Computed values

We ran optB88-vdW//rev-vdW-DF2 on the surface reaction SiH₄_ads → SiH₃_ads + H_ads on Mo(110) with 2.7 × 10¹⁴ cm⁻² of preadsorbed N(CH₃)₂ (supercell area of 1.12 nm²) (remark: the same calculation in rev-vdW-DF2 missed its lab check on clean surfaces' barriers; the clean surface's value is doubtful) and found that its energy of the transition state less that on the clean surface, both relative to the gas is -0.08 eV.